First-principles data

## N18NbTaV16 in P-6m2, no. 187
DFT-PBEsol results
formation energy per atom: -1.35 eV/atom

## KN2Nb in Pbca, no. 61
DFT-r2SCAN results
G: 32 GPa
Young modulus: 79 GPa